Computed values

Task: estimate the DFT (LDA) result for Y₆AlTe₂(101̄0) in P6̄2m (14.2 Å slab) (remark: doubtful: it includes the strain energy of another functional's geometry).
Answer: surface energy γ 0.8 J/m^2

Q: What does PET-OMat-S (machine-learned potential) give for a silver-for-palladium substitution in La₂CoPdC in P4/mmm (1 out of 6)?
A: The substitutional energy is 0.9 eV.